Compound; Symmetry; Theory; Result
trigonal Mo2Zn9Al3; #164; r²SCAN; "elastic modulus c11 203 GPa; elastic modulus c12 82.4 GPa; elastic modulus c13 54.9 GPa; elastic modulus c33 229 GPa; elastic modulus c44 49.9 GPa; elastic modulus c14 1.2 GPa"
tetragonal SrCdCl4; #88; r²SCAN+rVV10; "principal component of the electric field gradient at the chlorine site 9.20 ×10²¹ V/m²; asymmetry parameter η of the Cl EFG tensor 0.40; Cl quadrupolar coupling magnitude 18.2 MHz; highest zero-field quadrupole resonance frequency of the Cl nuclei 9.32 MHz"
Sr2YF8; P-1; r²SCAN; "ratio of bulk modulus to shear modulus 2.02; longitudinal wave speed c_L 4.61 km/s; shear wave velocity 2.52 km/s; average sound velocity 2.81 km/s; Debye temperature 349 K; theoretical minimum κ_L 0.94 W/m-K"
orthorhombic Sc4Ni3Rh; #47; r²SCAN; "principal component of the electric field gradient at the rhodium site 1.87 ×10²¹ V/m²; asymmetry parameter η of the Rh EFG tensor 0.72"
orthorhombic BaRuSb2; #63; r²SCAN+rVV10; density of states at the Fermi level with spin-orbit coupling 0.58 per eV per atom
AgNbO(SeO3)2; Cmcm; r²SCAN+rVV10; "mean Bader atomic volume of silver 19.8 Å3; mean Bader atomic volume of niobium 8.9 Å3; mean Bader atomic volume of selenium 13.2 Å3; mean Bader atomic volume of oxygen 13.7 Å3"
monoclinic LaNiN3; #12; r²SCAN; "band-gap shift per unit pressure -16.2 meV/GPa; calculated V(dE_g/dV) 1.09 eV; calculated direct band gap deformation potential ∂E_g,dir/∂ln V -0.27 eV; hydrostatic bulk modulus 67.0 GPa"
monoclinic Ba8Ni2Rh; #12; r²SCAN+rVV10; V/N 46.4 Å^3/atom
Na2MnAlS4; I-4; r²SCAN; calculated bandgap 1.08 eV
rhombohedral CsTl(SeO4)2; #148; r²SCAN shifted to the HSE06 gap; "long-wavelength index of refraction 1.76; high-frequency dielectric constant ε_∞ 3.09; refractive index n (λ = 589 nm) 1.79; Δn(λ → ∞) 0.013; Δn(589 nm) 0.017; ν_d 30"
Y5RhTe4; I4/mmm; r²SCAN+rVV10; "shear modulus μ 36.2 GPa; modulus of elasticity 91.7 GPa; Poisson's ratio ν 0.26; mass per unit volume 6.29 g/cm3; hydrostatic bulk modulus 64.7 GPa; elastic anisotropy index Aᵁ 1.1"
tetragonal Ca2Lu2CSb2; #139; r²SCAN+rVV10; "first-neighbor distance r(Lu–C) 2.35 angstrom; first-neighbor distance r(Ca–C) 2.59 angstrom; first-neighbor distance r(Lu–Sb) 3.18 angstrom"
cubic MgPdBi; #216; r²SCAN; "elastic modulus c11 112 GPa; elastic modulus c12 62.0 GPa; elastic modulus c44 29.1 GPa"
Y2Nb2C3; C2/m; r²SCAN; V/N 15.7 Å^3/atom
monoclinic Mg2AgGa2Al2; #12; r²SCAN; "Re ε_r at 633 nm wavelength -17; imaginary part of the dielectric function at 633 nm 27"
tetragonal Sc6Ga2CO; #123; r²SCAN; N(E_F) 0.52 per eV per atom